Simulation summary

## (110)-oriented monoclinic KAs₂ surface [C2/m], thickness t = 13.7 Å
PBEsol results
surface energy per unit area: 0.49 J m⁻²

## Pd3In [P63/mmc], (0001) surface, 9.1 Å film
HSE12 results
remark: doubtful: it includes the strain energy of another functional's geometry
surface energy per unit area: 1.27 J m⁻²

## (001)-oriented triclinic SnZnO₂ surface [P1̄], thickness t = 13.3 Å
PBEsol results
surface energy per unit area: 0.32 J m⁻²

## (112̄0)-oriented trigonal Ba₂In₆Sn surface [P3̄m1], thickness t = 13.5 Å
SG4 results
remark: doubtful: it includes the strain energy of another functional's geometry
surface energy per unit area: 0.61 J m⁻²

## (112̄0)-oriented trigonal SrZnBiH surface [P3m1], thickness t = 13.5 Å
r2SCAN results
surface energy per unit area: 0.57 J m⁻²

## (100)-oriented tetragonal LiCdPSe₄ surface [I4̄], thickness t = 15.4 Å
LDA results
remark: doubtful: it includes the strain energy of another functional's geometry
surface energy per unit area: 0.33 J m⁻²

## (101̄0)-oriented trigonal AuCu₂Sn₃ surface [P3̄m1], thickness t = 10.9 Å
HSE06 results
remark: doubtful: it includes the strain energy of another functional's geometry
surface energy per unit area: 0.79 J m⁻²

## (001)-oriented tetragonal BaPt₄B₄ surface [I4/m], thickness t = 7.0 Å
HISS results
remark: doubtful: it includes the strain energy of another functional's geometry
surface energy per unit area: 1.40 J m⁻²

## (110)-oriented monoclinic Y₃Zn₂Si₄ surface [C2/m], thickness t = 11.3 Å
PBEsol results
surface energy per unit area: 1.41 J m⁻²

## Sc2In2GaN5 [C2/m], (100) surface, 4.6 Å film
r2SCAN+SOC results
surface energy per unit area: 2.61 J m⁻²

## Mg4Zn3 [P63/m], (0001) surface, 4.6 Å film
HSE06 results
remark: doubtful: it includes the strain energy of another functional's geometry
surface energy per unit area: 0.66 J m⁻²

## (100)-oriented tetragonal MgZn₂SSe₂ surface [I4̄m2], thickness t = 4.0 Å
HSE06 results
surface energy per unit area: 0.33 J m⁻²

## (112̄0)-oriented rhombohedral RuNi₂Cu surface [R3m], thickness t = 3.8 Å
HSE06 results
remark: doubtful: it includes the strain energy of another functional's geometry
surface energy per unit area: 1.76 J m⁻²

## (010)-oriented monoclinic Sr₄O₃F₂ surface [C2/m], thickness t = 5.4 Å
SevenNet-l3i5+D3(BJ) (machine-learned potential) results
surface energy per unit area: 1.19 J m⁻²

## Na2CrO4 [I-42m], (100) surface, 5.5 Å film
r2SCAN+rVV10 results
surface energy per unit area: 0.32 J m⁻²

## (100)-oriented orthorhombic Nb₃N surface [Pnma], thickness t = 13.7 Å
BEEF-vdW results
remark: doubtful: it includes the strain energy of another functional's geometry
surface energy per unit area: 2.38 J m⁻²